DFT-HSE06 predicts that an O vacancy with one H 2.2 Å away (charge 0; as H on metal; the missing O was bonded to 2 In and 1 Ga; the metals nearest to the vacant site are In at 1.7 Å, Ga at 1.9 Å, In at 2.9 Å, Zn at 3.2 Å and In at 3.4 Å) in a-In–Ga–Zn–O with cation ratio In:Ga:Zn = 3:1:1 (remark: not checked against measurements; a learned potential made the glass; it may ionize in a larger cell) has an energy above the average of the two neighbouring charge states (positive values indicate a form that is never stable) of 1.04 eV.